We ran detailed balance with unit sticking on RPBE//rev-vdW-DF2 on HF(ads) on TiSi₂(021) (C49 structure, Si termination, a < c < b) (remark: the same calculation in rev-vdW-DF2 missed its lab check on binding energies) and found that its log10(k_d/s⁻¹) for desorption at 200 °C is 13.5, its log10(k_d/s⁻¹) for desorption at 300 °C is 13.5 and its log10(k_d/s⁻¹) for desorption at 400 °C is 13.5. We ran r2SCAN-D4//ωB97X-D3(BJ) on the product complex of the gas-phase reaction WF6 + Si(OH)(CH3)(OSiH3)2 → W(OSi(CH3)(OSiH3)2)F5 + HF (singlet; second reactant: a molecular model of a silanol beside a methyl; surface modeled: a low-k organosilicate) (remark: not checked against measurements) and found that its ΔH_298 with respect to the isolated reactants is -43.6 kJ mol⁻¹. We ran transition-state theory on r2SCAN+rVV10 on the reaction C6H11O* + H* → C6H12O at a full inhibitor layer of 3-hexyne (bound by hexyne + H* → C6H11*; 3.0 per nm²) on hydroxylated monoclinic ZrO2(-111), with 4.5 bridging OH per nm² (1.33 nm² cell) (remark: this method missed its lab check on layers' densities and losses) and found that its forward activation energy from the Arrhenius equation at 250 °C is 1.18 eV, its log₁₀(A_f/s⁻¹) at 250 °C is 13.4, its common logarithm of the forward-reaction rate coefficient in s⁻¹ at 250 °C is 2.1, its log10 of the backward rate constant (s⁻¹) at 250 °C is 12.5, its E_a,des of the gaseous product at 250 °C (Arrhenius) is 1.11 eV and its base-10 logarithm of the Arrhenius A factor for release of the gaseous product from the surface, in s⁻¹, at 250 °C is 18.5. We ran PBEsol on rescaled r2SCAN geometries (VASP) on substitutional Sn on the P site at the (111) intrinsic stacking fault in InP (F4̄3m) (charge -1) (remark: not checked against measurements; uncertain by about 0.005 eV from the potential step across the fault) and found that its dopant segregation energy at the site closest to the fault plane, taken from the side of the polar fault with the lower dopant energy, negative values meaning segregation is favored is 0.018 eV and its dopant segregation energy at the most favorable site near the fault, taken from the side of the polar fault with the lower dopant energy, negative values meaning segregation is favored is 0.007 eV. We ran harmonic transition-state theory on rev-vdW-DF2 on the reaction C2H4* → 2 CH2* on Sc/Si-terminated ScSi(010) (axes c < a < b) (remark: this method missed its lab check on barriers; the program warned about an electronic state) and found that its log10 of the forward rate constant in s⁻¹ at 200 °C is -6.2, its log10 of the forward rate constant in s⁻¹ at 300 °C is -2.8, its log10 of the forward rate constant in s⁻¹ at 400 °C is -0.4, its log10 of the reverse rate constant in s⁻¹ at 300 °C, per site at unit coverages is 3.0 and its log10 of the probability of reaction per surface impingement from the gas at 300 °C is -10.9. When a recoil event initiated on the silicon sublattice of Si (Fd3̄m) (bonded to 4 Si, 144-atom cell at 0 K, kicked along [1 0.28 0.54], 26° from pointing at a bonded neighbour, on a line that passes 1.0 Å from the Si atom 2.1 Å ahead) is calculated with r2SCAN molecular dynamics, the maximum displacement of the primary knock-on atom after a recoil of 6.91 eV is 1.03 angstrom, the maximum displacement of the primary knock-on atom after a recoil of 8.29 eV is 1.21 angstrom, the maximum displacement of the primary knock-on atom after a recoil of 9.95 eV is 1.51 angstrom, the maximum displacement of the primary knock-on atom after a recoil of 11.9 eV is 2.02 angstrom, the maximum displacement of the primary knock-on atom after a recoil of 14.3 eV is 2.43 angstrom and the maximum displacement of the primary knock-on atom after a recoil of 17.2 eV is 2.68 angstrom. We ran transition-state theory on PBE0-D3(BJ) on the gas-phase reaction Nb(NtBu)(OtBu)3 → Nb(NtBu)(OH)(OtBu)2 + Me2C=CH2 (remark: not checked against measurements) and found that its log10 of the HPL rate constant k∞ in s⁻¹ at 200 °C is -12.4, its log10 of the HPL rate constant k∞ in s⁻¹ at 300 °C is -7.7 and its log10 of the HPL rate constant k∞ in s⁻¹ at 400 °C is -4.4. When the K interstitial (Kᵢ) in baddeleyite-type HfO₂ (in the lowest form on its migration path) is calculated with PBEsol (remark: a rival form or path lies close; not checked against measurements), the minimum eigenvalue of the elastic dipole tensor P(q = +1), electron chemical potential at the VBM (positive for a defect that expands the host) is 9.7 eV, the intermediate principal component of the defect elastic dipole in charge state +1, Fermi energy at the valence-band maximum, positive for a defect that expands the host is 19.9 eV and the largest principal value of the elastic dipole tensor in charge state +1 with the Fermi level at the VBM (positive for lattice expansion) is 20.9 eV.